DFT results

| formula | case | theory | remark | result |
|---|---|---|---|---|
| P-4m2 InGaSb2(100) [zincblende (110)] on Immm LiC(112) | - | r²SCAN+rVV10 | - | work of separation 0.43 J/m²; shortest distance across 2.01 Å; interface dipole 1.38 eV |
| RuAl₂ (111)/HgCdTe₂ (100) [zincblende (110)] heterostructure | - | r²SCAN+rVV10 with HSE06 band edges | - | valence offset (film less substrate) 0.99 eV; conduction offset (film less substrate) 1.15 eV |
| Fddd TiGe2(111) on P42/mcm AgTaF6(001) | - | r²SCAN+rVV10 | this method failed a lab check: work of separation | work of separation 0.71 J/m² |
| PtTeSe on In2Se3-oct | - | r²SCAN+rVV10 | - | binding energy 14.89 meV/Å²; spacing 3.325 Å; interface dipole -0.047 eV |
| Cu₂CdGeTe₄ (001) deposited on CaHCl (001) | - | r²SCAN+rVV10 | - | work of separation 0.20 J/m²; shortest distance across 2.86 Å; interface dipole 0.38 eV |
| Cl as an interstitial at the interface of NiGe(101) on Ge(111) | 0.9×10¹⁴ per cm² | r2SCAN meta-GGA | another sort of site lies lower; an idealized interface; this method failed its lab check | segregation energy (from the interior of Ge) -2.90 eV; segregation energy (from the interior of NiGe) -4.06 eV |
| CuAlTe₂ (110)/ZnTe (110) heterostructure | - | r²SCAN+rVV10 with HSE06 band edges | - | valence offset (film less substrate) 0.17 eV |
| Sb (0001) coating on fluorite-type NiSi₂ (110) | - | r²SCAN+rVV10 | - | work of separation 0.83 J/m²; contact angle 0 degrees; spacing 2.37 Å |